First-principles data

According to r2SCAN, Sc4Sb2TeSe (P2/m, monoclinic) has an elastic constant (C46) of 18.3 GPa.

At the r²SCAN+rVV10 level, C15H9BF2O3 (P-1, triclinic) shows a bulk over shear modulus of 2.27, a longitudinal sound speed of 3.57 km/s, a transverse sound speed of 1.88 km/s, a mean sound speed of 2.10 km/s, a Debye temperature of 293 K and a minimum lattice thermal conductivity of 0.90 W/(m K).

At the r2SCAN level, TaNb2Sb (P42/mmc) shows a formation energy of -0.30 eV per atom.

In experiments on LiTaO3 (R3c), the refractive index is 2.176 (single crystal, n0), the electronic permittivity is 4.53 (single crystal, along c, 300 K, infrared reflectivity fit) and the size of the birefringence is 0.006 (single crystal, at 589 nm). According to r²SCAN shifted to the HSE06 gap, LiTaO3 (P4mm) has a refractive index at long wavelengths of 1.95, an electronic permittivity of 3.82, a refractive index at 589 nm of 2.00, a birefringence at long wavelengths of 0.030, a birefringence at 589 nm of 0.029 and a Abbe number of 32.

According to r2SCAN, YSc2S2 (yttrium scandium sulfide) (R-3m, rhombohedral) has a log moment slope with log volume of -1.58 and a hydrostatic bulk modulus of 82.6 GPa.

According to r2SCAN, SrMg4Pt2 (P42/mnm) has a unscreened plasma energy of free electrons of 4.82 eV, a least unscreened plasma energy over polarisations of 4.61 eV, a lowest plasmon of 6.90 eV, a plasmonic quality −ε1/ε2 at 633 nm of 0.78, a sunlight absorbed by an opaque piece of 32 % and a daylight through a 10 nm film of 31 %.

At the r2SCAN level, Ni4SiB (Pnma, orthorhombic) shows a formation energy of -0.40 eV per atom.

According to r2SCAN, GaMoO4F (P4/nmm, tetragonal) has an electrons per atom (filled shells, O 2p) of 4.7, a band centre from the valence band top (filled shells, O 2p) of -2.34 eV, an electrons per atom (filled shells, F 2p) of 5.6 and a band centre from the valence band top (filled shells, F 2p) of -2.88 eV.

According to r2SCAN, hilgardite-type Sr2B5O9Cl has a shear modulus of 50.7 GPa, a Young's modulus of 124 GPa, a Poisson ratio of 0.22, a density of 3.23 g/cm³, a hydrostatic bulk modulus of 71.7 GPa and a universal anisotropy index of 1.0.

According to r²SCAN+rVV10, Tl2PbIn2Cl6 (thallium lead indium chloride) (C2/m, monoclinic) has a calculated band gap of 2.17 eV.

At the r²SCAN+rVV10 level, TaNS (R-3m, rhombohedral) shows a quadrupole coupling size (N) of 0.361 MHz, a highest NQR line (N) of 0.270 MHz, a field gradient Vzz (S) of -2.79 ×10²¹ V/m², a field gradient's asymmetry (S) of 0.00, a quadrupole coupling size (S) of 4.68 MHz and a highest NQR line (S) of 2.34 MHz.

At the r²SCAN+U level, U(PO4)Cl (Cmcm, orthorhombic) shows an electron mass (along a) of 3.0 m_e and an electron mass (along c) of 16 m_e.